Computed values

amorphous gallium-zinc oxide (1:5 Ga:Zn), O atom (bonded to 1 Ga and 3 Zn; 3.40 Å from the defect) at an O vacancy holding two H (charge +2; as one H on metal and a hydroxyl; the missing O was bonded to 4 Zn; nearest metals Zn at 2.1 Å, Zn at 2.2 Å, Zn at 2.3 Å, Zn at 2.8 Å and Zn at 3.7 Å)
functional: HSE06 on r2SCAN geometries
remark: such values missed their lab check; a learned potential made the glass
electric quadrupole coupling constant C_Q of the O-17 nucleus: -1.53 MHz